{"compound": "MoSeTe", "space_group": "P63mc, No. 186", "method": "r²SCAN", "calculated electronic band gap [eV]": 0.7}
{"compound": "Li2BiAsO6", "space_group": "R3", "method": "LDA", "formation enthalpy [eV atom⁻¹]": -1.7}
{"compound": "SnSb2Te4", "space_group": "R-3m, No. 166", "system": "two-dimensional crystal, 1 layer", "method": "rev-vdW-DF2", "avg. NN distance rNN [Å]": 3.069, "height difference Δz between the highest and lowest atoms [Å]": 11.16, "unit cell dimension a [Å]": 4.334}
{"compound": "Zr2VCoH6", "space_group": "Amm2, No. 38", "system": "Hf_{Zr} (site 2 of 2), 1 in 6", "method": "GGA-PBE", "unit cell dimension a [Å]": 4.467, "b-axis lattice constant [Å]": 3.534, "c-axis lattice parameter [Å]": 10.61, "avg. dopant–NN distance (9 neighbors) [Å]": 2.164, "change in cell volume per atom [%]": -0.220}